Simulation summary

Crystal  Space group  Case  Method  Remark  Result
ScCuSSe  Pmm2, orthorhombic  -  HSE03  -  computed energy gap 1.97 eV
ScGa3O6  R32, rhombohedral  -  MACE-MPA-0+D3(BJ) (machine-learned potential)  -  shear modulus (VRH average) 81.63 GPa; Hill Young's modulus EH 215.0 GPa; ω_max(Γ) of the simulation cell 691.6 1/cm; total-energy difference E − E(ordered R3) 6.430 meV atom⁻¹; Hill-averaged Poisson ratio 0.317; longitudinal sound velocity vl (polycrystalline) 7.340 km/s
WSiC2  P3m1, trigonal  -  DFT (PBE)  -  density of states within about 0.2 eV of the Fermi energy 0.265 states/eV per atom; avg. Fermi velocity vF 4.670 10⁵ m/s; shear modulus (VRH average) 115.7 GPa; Hill Young's modulus EH 296.3 GPa; single-crystal elastic constant C11 406.5 GPa; single-crystal elastic constant C12 126.4 GPa
ZrWS2Te2  Pm, monoclinic  -  PET-MAD-S 1.6 (machine-learned potential)  doubtful: it includes the strain energy of another functional's geometry  enthalpy of formation -0.85 eV/atom
trinickel silicide  Pm-3m, cubic  -1% isotropic strain within the (001) plane  PET-OMat-S (machine-learned potential)  -  lowest zone-center optical phonon frequency (negative if imaginary) 190.6 1/cm
HfWO4  Pmn21  +2.4% biaxial strain in the (001) plane  PET-OMat-S (machine-learned potential)  doubtful: it relaxed to a cell whose proportions differ from the given one's by over 8%  E_strain 11.72 meV atom⁻¹; half-trace of the in-plane stress tensor (compression negative) 6.253 GPa
MoVZrSi6  P2, monoclinic  -  DFT (PBEsol)  -  ρ 5.366 g/cc; average nearest-neighbor distance ⟨dNN⟩ 2.519 Å; unit cell dimension a 4.700 Å; length of lattice vector b 6.497 Å; lattice parameter c 4.721 Å; angle between the a and c axes of the conventional cell 119.2 degrees
In2Ga8As5Sb5  Cm  -2% biaxial strain in the (001) plane  PET-OMat-S (machine-learned potential)  -  E_strain 6.953 meV atom⁻¹; half-trace of the in-plane stress tensor (compression negative) -2.028 GPa